crystal  symmetry  method  remark  formation energy per atom [eV atom⁻¹]
NaYPoTe  R-3m  r2SCAN  doubtful: it includes the strain energy of another functional's geometry  -1.46
InNbHf  No. 107  HSE06  -  -0.07